Simulation summary

compound; symmetry; theory; result
rhombohedral Ba2Mg6PdGa; R-3m, rhombohedral; r2SCAN; "average net Bader charge per Ba atom 1.06 e; average net Bader charge per Mg atom 1.02 e; average net Bader charge per Pd atom -4.48 e; average net Bader charge per Ga atom -3.76 e"
SrMnF4; Cmc21; r²SCAN+U; "average net Bader charge per Sr atom 1.74 e; average net Bader charge per Mn atom 1.64 e; average net Bader charge per F atom -0.85 e"
rhombohedral Pd5Pt3; R-3m, rhombohedral; r2SCAN; "average net Bader charge per Pd atom 0.09 e; average net Bader charge per Pt atom -0.15 e"
hexagonal MoNi5; P-62m, hexagonal; r2SCAN; "average net Bader charge per Mo atom 0.77 e; average net Bader charge per Ni atom -0.15 e"
trigonal RbYSnCl6; P312, trigonal; r²SCAN+rVV10; "average net Bader charge per Rb atom 0.88 e; average net Bader charge per Y atom 2.18 e; average net Bader charge per Sn atom 1.37 e; average net Bader charge per Cl atom -0.74 e"
orthorhombic Zr3Zn5; Cmcm, orthorhombic; r2SCAN; "average net Bader charge per Zr atom 1.41 e; average net Bader charge per Zn atom -0.84 e"
trigonal AmTc2O8; P-3m1, trigonal; r²SCAN+rVV10; "average net Bader charge per Am atom 2.14 e; average net Bader charge per Tc atom 2.55 e; average net Bader charge per O atom -0.90 e"
orthorhombic YRh2Pd3; Cmmm, orthorhombic; r2SCAN; "average net Bader charge per Y atom 1.89 e; average net Bader charge per Rh atom -0.31 e; average net Bader charge per Pd atom -0.42 e"